Compound & Symmetry & Theory & Mean energy for a set of vacant lattice sites [eV] \\
\hline
B2 iron rhodium & Pm-3m & r2SCAN & 1.26 \\
Pr2ZnBi4 & P-4m2 & r²SCAN+rVV10 & 1.07 \\
Nb6OsPt & Pm-3 & r2SCAN & 3.41 \\
Y2HfCu4Ge4 & Immm & r2SCAN & 1.01 \\
Pr5Pb2Bi2 & Cmce & r2SCAN & 1.54 \\
Zr3Pb & I-4 & r2SCAN & 2.03 \\
TcFe3Ga2 & Cmmm & r2SCAN & 1.35 \\
α-zirconium monosilicide & - & r2SCAN & 2.49 \\
TaRhSi & Pnma & r2SCAN & 2.65 \\
Ba2Rh12Sb7 & P-6 & r2SCAN & 0.93 \\
h-TiAl2 & - & r2SCAN & 1.66 \\
fluorite-type copper dialuminide & - & PBEsol & 1.82 \\